Relaxed structures from a DFT study of Ga on Si's site at the perfect screw dislocation in SiC (F-43m)

They can include metastable forms and reference structures, such as a clean host or a free molecule. Learned potentials proposed many of the starting structures, and made any amorphous part.

The defect in the dipole's cell (C288GaSi287, charge -1), relaxed in r2SCAN:
576
Lattice="16.3671 -15.1168 1.5399 15.8743 15.1168 -1.5401 0 0 12.3218" pbc="T T T"
Si 23.152 7.874 -0.75
C 10.641 7.188 -0.561
C 21.357 7.284 -0.596
Si 10.643 5.306 -0.513
Si 12.422 7.832 -0.458
Si 19.55 10.427 -0.461
C 14.236 4.708 -0.378
C 19.581 4.76 -0.441
Si 16.012 5.357 -0.375
C 16 7.245 -0.408
Si 17.78 7.891 -0.439
C 12.418 9.716 -0.428
C 17.769 9.781 -0.397
Si 14.191 10.367 -0.361
Si 14.265 2.822 -0.27
C 14.172 12.252 -0.25
Si 15.933 12.911 -0.221
C 10.922 -0.391 0.049
Si 31.339 0.307 0.019
C 15.881 14.797 -0.028
Si 4.421 0.371 0.068
C 19.77 -2.809 0.315
Si 10.876 -2.279 0.296
C 4.373 2.251 0.298
Si 27.679 2.782 0.323
Si 21.548 -2.148 0.376
C 25.904 2.127 0.411
C 9.127 -2.988 0.523
Si 6.146 2.87 0.505
Si 9.094 -4.816 0.601
C 6.142 4.755 0.585
C 23.4 -5.345 0.675
Si 24.062 5.352 0.693
C 24.065 7.241 0.737
C 7.283 -5.358 0.84
Si 7.937 5.341 0.819
C 7.942 7.227 0.777
Si 25.184 -4.735 0.92
C 22.256 4.804 0.908
Si 9.737 7.829 0.934
C 25.164 -2.816 1.003
Si 22.268 2.938 0.996
Si 20.463 7.909 0.985
C 20.459 9.801 1.034
Si 5.421 -2.134 1.144
C 8.27 -0.46 1.121
C 9.805 2.145 1.077
C 11.552 4.683 1.071
Si 13.332 5.327 1.137
Si 18.688 5.381 1.109
C 13.322 7.214 1.099
C 18.679 7.272 1.083
Si 15.1 7.861 1.133
Si 11.514 10.346 1.098
C 3.649 -2.797 1.201
Si 26.948 -2.245 1.22
C 20.5 2.246 1.212
Si 11.577 2.796 1.181
C 16.909 4.738 1.174
C 15.089 9.748 1.17
Si 16.864 10.398 1.17
C 15.165 2.195 1.307
Si 16.935 2.849 1.282
C 16.836 12.285 1.284
C 26.849 -0.371 1.457
C 18.742 -0.291 1.527
Si 1.751 0.341 1.549
Si 9.947 0.267 1.463
Si 15.226 0.308 1.511
Si 20.499 0.343 1.466
Si 28.646 0.281 1.546
C 5.317 -0.254 1.576
C 13.472 -0.349 1.557
C 15.41 -12.922 1.747
Si 13.518 -2.235 1.748
Si 17.174 -12.266 1.771
C 17.079 -2.834 1.769
Si 18.849 -2.173 1.788
C 28.6 2.164 1.807
Si 3.473 2.877 1.841
C 17.154 -10.379 1.878
Si 13.572 -9.794 1.915
Si 18.929 -9.732 1.941
Si 15.344 -7.257 1.919
C 15.334 -5.37 1.883
Si 17.11 -4.719 1.883
C 11.754 -2.886 1.852
C 11.793 -10.438 1.979
C 13.566 -7.904 1.954
C 18.924 -7.847 1.968
C 20.704 -5.32 2.021
Si 11.764 -4.771 1.958
Si 8.18 -2.248 2.01
Si 9.984 -7.283 2.121
Si 20.708 -7.205 2.067
C 9.985 -5.403 2.121
C 22.508 -2.797 2.061
Si 6.998 0.446 2.107
C 7.053 2.31 2.098
Si 24.968 2.823 2.106
Si 22.497 -4.689 2.154
C 24.993 4.719 2.158
Si 23.155 7.881 2.332
Si 6.376 -4.693 2.443
Ga 23.147 0.439 2.436
C 8.858 4.697 2.433
C 26.105 -5.412 2.476
C 6.385 -2.791 2.539
C 23.188 2.418 2.486
Si 8.859 2.806 2.497
Si 21.365 5.396 2.499
C 10.637 7.203 2.52
C 21.361 7.283 2.492
Si 24.307 -2.242 2.612
C 19.583 4.762 2.64
Si 10.646 5.315 2.567
Si 12.42 7.838 2.621
Si 17.778 7.889 2.641
Si 19.548 10.421 2.62
C 27.873 -2.887 2.743
Si 19.605 2.871 2.747
C 14.232 4.703 2.702
Si 16.01 5.354 2.705
C 15.999 7.242 2.672
C 12.412 9.724 2.651
C 17.768 9.777 2.682
Si 14.187 10.371 2.719
Si 2.727 -2.174 2.807
Si 29.635 -2.233 2.846
C 12.481 2.161 2.784
C 17.831 2.227 2.842
Si 14.257 2.815 2.811
C 14.164 12.258 2.83
Si 15.928 12.913 2.861
C 21.356 -0.305 3.024
C 29.595 -0.348 3.033
Si 12.535 0.279 3.047
Si 17.874 0.337 3.041
C 10.73 -0.374 3.134
C 2.63 -0.291 3.056
C 16.123 -0.32 3.079
Si 26.059 0.256 3.14
Si 31.344 0.309 3.08
Si 4.364 0.361 3.141
C 15.868 14.799 3.056
C 18.076 -12.89 3.289
Si 14.497 -12.301 3.321
C 14.418 -2.864 3.304
Si 16.182 -2.206 3.273
C 14.476 -10.412 3.431
Si 16.252 -9.762 3.427
Si 14.439 -4.749 3.415
C 19.756 -2.817 3.395
Si 10.834 -2.25 3.377
Si 21.525 -2.132 3.441
C 4.371 2.252 3.379
Si 27.691 2.794 3.413
C 19.827 -10.357 3.489
C 16.243 -7.875 3.461
Si 12.67 -7.281 3.513
Si 18.021 -7.228 3.491
C 12.666 -5.397 3.483
C 18.01 -5.344 3.45
Si 19.79 -4.696 3.514
C 24.446 -0.52 3.518
C 25.925 2.145 3.515
Si 10.896 -9.798 3.566
Si 21.606 -9.725 3.63
C 10.894 -7.915 3.615
C 21.606 -7.847 3.64
C 9.045 -2.817 3.599
Si 6.135 2.925 3.596
Si 9.064 -4.741 3.678
C 6.138 4.784 3.673
Si 23.398 -7.247 3.802
C 23.404 -5.37 3.756
Si 24.056 5.341 3.769
C 24.062 7.235 3.815
C 7.279 -5.341 3.922
Si 7.941 5.346 3.902
C 7.944 7.229 3.861
Si 25.216 -4.83 4.002
C 22.258 4.769 4.012
Si 9.739 7.824 4.036
C 25.255 -3.017 4.09
Si 22.28 2.87 4.062
Si 20.459 7.907 4.067
C 20.451 9.794 4.116
Si 5.422 -2.156 4.222
C 9.785 2.118 4.18
C 11.546 4.674 4.151
Si 13.329 5.323 4.216
Si 18.686 5.38 4.189
C 13.32 7.211 4.178
C 18.677 7.269 4.164
Si 15.1 7.861 4.212
C 15.09 9.748 4.248
Si 11.516 10.338 4.192
Si 16.865 10.4 4.249
C 3.648 -2.807 4.279
Si 26.993 -2.28 4.303
C 20.498 2.247 4.289
Si 11.567 2.781 4.268
C 16.908 4.737 4.254
C 15.164 2.194 4.385
Si 16.933 2.849 4.36
C 16.84 12.288 4.361
Si 20.532 0.357 4.513
C 13.47 -0.353 4.606
C 27.059 -0.391 4.551
C 5.259 -0.289 4.633
C 18.763 -0.288 4.62
Si 1.748 0.341 4.64
Si 15.221 0.306 4.574
Si 28.742 0.28 4.632
Si 6.979 0.419 4.623
Si 9.901 0.242 4.721
C 15.41 -12.922 4.824
Si 17.175 -12.267 4.849
Si 13.514 -2.238 4.816
C 11.749 -2.893 4.91
C 17.08 -2.832 4.854
Si 18.85 -2.171 4.867
C 28.623 2.165 4.888
Si 3.473 2.877 4.924
C 17.154 -10.381 4.958
Si 13.575 -9.79 4.998
Si 18.929 -9.735 5.021
C 13.568 -7.901 5.037
C 18.922 -7.85 5.048
Si 15.345 -7.255 5.002
C 15.335 -5.369 4.966
Si 11.761 -4.776 5.026
Si 17.111 -4.718 4.965
C 11.8 -10.431 5.064
Si 20.705 -7.214 5.145
C 20.698 -5.332 5.098
C 22.487 -2.829 5.116
Si 9.981 -7.287 5.182
C 9.981 -5.405 5.17
Si 22.487 -4.709 5.223
C 24.406 -0.493 5.164
C 7.042 2.241 5.156
Si 24.959 2.791 5.169
C 24.968 4.692 5.24
Si 8.173 -2.299 5.267
Si 23.151 7.872 5.412
Si 6.366 -4.707 5.532
Si 24.299 -2.317 5.499
C 8.85 4.689 5.512
C 26.108 -5.42 5.593
C 6.366 -2.819 5.641
C 8.263 -0.469 5.608
C 23.165 2.237 5.585
Si 8.839 2.797 5.575
Si 10.644 5.303 5.649
Si 21.359 5.399 5.569
C 10.642 7.184 5.602
C 21.357 7.281 5.571
C 19.58 4.76 5.721
Si 12.423 7.83 5.704
Si 17.779 7.891 5.721
C 12.42 9.714 5.734
Si 19.549 10.427 5.701
C 27.875 -2.897 5.849
Si 19.6 2.871 5.821
C 14.235 4.708 5.782
Si 16.011 5.357 5.785
C 16 7.245 5.753
C 17.769 9.781 5.764
Si 14.192 10.366 5.8
Si 2.732 -2.168 5.886
Si 29.635 -2.238 5.939
C 12.499 2.164 5.865
C 17.827 2.226 5.921
Si 14.264 2.822 5.891
C 14.174 12.251 5.912
Si 15.935 12.911 5.941
Si 26.029 0.232 6.037
C 29.6 -0.353 6.149
C 2.66 -0.284 6.141
C 21.378 -0.294 6.116
Si 12.617 0.279 6.125
Si 17.865 0.338 6.115
Si 23.103 0.41 6.115
C 15.883 14.797 6.135
C 10.922 -0.391 6.21
C 16.106 -0.319 6.159
Si 31.344 0.307 6.18
Si 4.421 0.371 6.229
C 18.074 -12.889 6.371
Si 14.508 -12.295 6.402
C 14.407 -2.861 6.385
Si 16.174 -2.205 6.353
C 14.482 -10.408 6.512
Si 16.255 -9.759 6.508
C 16.246 -7.873 6.541
C 18.014 -5.341 6.531
Si 14.433 -4.748 6.496
C 19.768 -2.811 6.475
Si 10.876 -2.28 6.458
Si 21.544 -2.157 6.528
C 4.373 2.251 6.459
Si 27.684 2.779 6.483
C 19.827 -10.355 6.571
Si 10.883 -9.807 6.646
Si 12.663 -7.281 6.593
Si 18.024 -7.226 6.571
C 12.656 -5.393 6.565
Si 19.795 -4.696 6.593
C 25.907 2.116 6.571
Si 21.606 -9.718 6.721
C 10.879 -7.912 6.696
C 21.608 -7.838 6.725
C 9.126 -2.989 6.685
Si 6.146 2.87 6.666
C 6.143 4.755 6.746
C 23.401 -5.349 6.836
Si 9.093 -4.817 6.762
Si 24.061 5.343 6.85
Si 23.402 -7.238 6.884
C 7.943 7.227 6.939
C 24.063 7.234 6.897
C 7.283 -5.359 7.002
Si 7.938 5.34 6.981
Si 25.189 -4.749 7.082
Si 22.261 2.919 7.145
C 22.258 4.784 7.076
Si 9.738 7.827 7.097
Si 20.462 7.91 7.146
C 25.173 -2.836 7.164
C 9.805 2.145 7.239
C 11.553 4.683 7.233
C 18.678 7.272 7.244
C 20.458 9.802 7.195
Si 5.42 -2.134 7.305
C 8.27 -0.46 7.282
Si 11.577 2.795 7.342
C 16.908 4.738 7.335
Si 13.332 5.327 7.298
Si 18.686 5.382 7.269
C 13.322 7.213 7.261
Si 15.1 7.861 7.295
C 15.09 9.748 7.332
Si 11.517 10.343 7.26
Si 16.864 10.398 7.331
C 3.648 -2.796 7.362
Si 26.957 -2.255 7.381
C 20.493 2.25 7.37
Si 16.933 2.85 7.442
C 16.837 12.285 7.445
C 15.164 2.195 7.469
C 26.864 -0.378 7.622
Si 9.947 0.267 7.624
Si 20.489 0.358 7.608
C 13.47 -0.35 7.72
C 5.317 -0.254 7.737
C 18.749 -0.292 7.696
Si 1.752 0.341 7.71
Si 15.223 0.308 7.674
Si 28.658 0.278 7.707
C 15.412 -12.921 7.908
Si 17.175 -12.265 7.932
C 17.081 -2.833 7.931
Si 13.517 -2.236 7.91
Si 18.85 -2.174 7.947
C 17.155 -10.378 8.039
C 15.334 -5.37 8.044
Si 17.111 -4.718 8.044
C 11.753 -2.888 8.014
C 28.603 2.162 7.969
Si 3.474 2.878 8.002
C 11.791 -10.441 8.14
Si 13.572 -9.795 8.076
Si 18.929 -9.731 8.102
C 13.565 -7.905 8.115
C 18.925 -7.845 8.129
Si 15.344 -7.257 8.08
Si 11.762 -4.773 8.119
Si 20.708 -7.205 8.228
C 20.705 -5.317 8.181
C 22.507 -2.795 8.218
Si 8.18 -2.248 8.171
Si 9.982 -7.287 8.281
C 9.984 -5.406 8.282
Si 22.499 -4.693 8.312
Si 6.997 0.446 8.268
C 7.053 2.31 8.259
Si 24.979 2.801 8.252
C 24.979 4.696 8.319
Si 23.154 7.879 8.491
C 26.107 -5.414 8.64
Si 6.375 -4.694 8.604
Si 23.12 0.443 8.628
C 23.174 2.309 8.645
C 8.858 4.697 8.594
C 6.384 -2.791 8.7
Si 24.306 -2.253 8.743
Si 8.859 2.806 8.658
Si 10.646 5.316 8.729
Si 21.363 5.394 8.657
C 10.637 7.204 8.683
C 21.361 7.28 8.651
C 19.581 4.762 8.801
C 15.998 7.242 8.834
Si 12.42 7.837 8.784
Si 17.778 7.889 8.802
C 12.412 9.723 8.814
C 17.768 9.777 8.844
Si 19.547 10.423 8.78
C 27.876 -2.891 8.906
C 12.481 2.16 8.945
Si 19.599 2.875 8.909
C 14.231 4.703 8.863
Si 16.009 5.354 8.866
Si 14.187 10.37 8.881
Si 2.727 -2.173 8.968
Si 29.638 -2.236 9.008
C 17.829 2.228 9.002
Si 14.257 2.815 8.973
C 14.164 12.257 8.993
Si 15.928 12.913 9.023
C 29.596 -0.35 9.197
C 2.63 -0.29 9.218
C 16.124 -0.32 9.239
C 21.439 -0.256 9.174
Si 12.533 0.279 9.208
Si 17.873 0.34 9.204
Si 31.345 0.308 9.242
C 15.867 14.799 9.219
C 10.729 -0.375 9.296
Si 26.072 0.264 9.286
Si 4.364 0.362 9.302
Si 16.183 -2.205 9.435
C 18.076 -12.889 9.45
Si 14.5 -12.301 9.482
C 14.418 -2.865 9.465
Si 10.833 -2.251 9.538
C 4.371 2.252 9.54
C 14.477 -10.411 9.592
C 19.828 -10.356 9.65
Si 16.253 -9.761 9.588
C 16.244 -7.873 9.622
C 12.665 -5.399 9.644
C 18.015 -5.336 9.611
Si 14.438 -4.75 9.576
C 19.77 -2.798 9.554
Si 21.546 -2.132 9.613
C 24.398 -0.47 9.603
Si 27.694 2.794 9.574
Si 10.891 -9.808 9.727
Si 12.668 -7.285 9.673
Si 18.024 -7.224 9.652
Si 19.798 -4.688 9.675
C 25.926 2.144 9.673
Si 21.607 -9.724 9.791
C 10.888 -7.924 9.776
C 21.607 -7.844 9.801
Si 9.063 -4.743 9.839
C 9.044 -2.818 9.76
Si 6.136 2.926 9.757
C 6.138 4.785 9.834
C 23.405 -5.364 9.916
Si 24.056 5.341 9.931
Si 23.399 -7.245 9.962
C 7.943 7.232 10.021
C 24.061 7.233 9.974
C 7.278 -5.343 10.082
Si 7.941 5.348 10.063
Si 25.215 -4.817 10.158
C 25.247 -2.991 10.237
Si 22.27 2.872 10.239
C 22.261 4.762 10.16
Si 9.737 7.832 10.195
Si 20.458 7.908 10.225
C 9.785 2.118 10.341
C 11.546 4.674 10.313
C 13.32 7.211 10.339
C 18.676 7.269 10.325
C 20.451 9.795 10.276
C 3.648 -2.807 10.441
Si 5.422 -2.156 10.383
C 20.494 2.25 10.45
Si 11.567 2.781 10.429
C 16.907 4.737 10.415
Si 13.329 5.323 10.378
Si 18.685 5.381 10.351
Si 15.1 7.86 10.374
C 15.09 9.748 10.41
Si 11.514 10.342 10.352
Si 16.865 10.399 10.41
Si 26.994 -2.278 10.461
C 15.164 2.194 10.546
Si 16.933 2.849 10.522
C 16.84 12.288 10.523
C 27.041 -0.392 10.707
Si 15.221 0.306 10.735
Si 20.545 0.367 10.686
C 13.469 -0.353 10.766
C 5.259 -0.288 10.794
C 18.776 -0.283 10.769
Si 1.748 0.341 10.801
Si 28.733 0.279 10.792
Si 6.979 0.419 10.784
Si 9.901 0.242 10.882
C 15.411 -12.922 10.985
Si 17.175 -12.266 11.011
C 17.086 -2.829 11.013
Si 13.514 -2.238 10.977
Si 18.857 -2.166 11.031
C 28.62 2.164 11.049
C 17.154 -10.38 11.119
C 15.336 -5.367 11.127
Si 17.113 -4.715 11.126
C 11.749 -2.894 11.07
Si 3.473 2.877 11.085
C 11.798 -10.432 11.225
Si 13.575 -9.79 11.159
Si 18.929 -9.733 11.182
C 13.568 -7.901 11.198
C 18.923 -7.848 11.209
Si 15.346 -7.254 11.162
Si 11.761 -4.777 11.187
Si 9.981 -7.288 11.343
Si 20.706 -7.211 11.306
C 9.981 -5.407 11.331
C 20.7 -5.327 11.259
C 22.487 -2.822 11.278
C 24.377 -0.466 11.27
C 7.042 2.241 11.317
Si 24.955 2.802 11.339
Si 22.489 -4.706 11.386
Si 8.173 -2.299 11.428
C 24.97 4.7 11.401
Si 6.365 -4.707 11.692
Si 24.292 -2.289 11.653
C 23.162 2.256 11.74
Si 8.839 2.798 11.736
C 8.85 4.69 11.673
Si 21.359 5.402 11.728
C 26.103 -5.408 11.75
C 6.366 -2.819 11.801
C 8.263 -0.469 11.769
C 27.87 -2.894 12.009
Si 2.732 -2.168 12.047
C 12.499 2.164 12.026
Si 19.603 2.87 11.992
Si 29.631 -2.237 12.1
C 17.828 2.227 12.082
Si 26 0.247 12.197
C 29.591 -0.353 12.309
C 2.66 -0.284 12.302
C 16.108 -0.319 12.314
C 21.375 -0.291 12.268
Si 12.617 0.279 12.285
Si 17.87 0.339 12.274
Si 23.108 0.425 12.27
C 18.074 -12.889 12.532
C 14.408 -2.86 12.544
Si 16.176 -2.204 12.513
Si 14.506 -12.296 12.563
C 14.482 -10.409 12.672
C 19.827 -10.355 12.732
Si 16.255 -9.76 12.668
C 16.246 -7.873 12.702
Si 18.024 -7.226 12.733
C 12.656 -5.392 12.725
C 18.015 -5.34 12.692
Si 14.434 -4.747 12.656
Si 10.884 -9.803 12.809
Si 12.664 -7.28 12.754
Si 19.796 -4.693 12.757
Si 21.606 -9.717 12.881
C 10.88 -7.91 12.856
C 21.608 -7.837 12.886
Si 23.402 -7.234 13.045
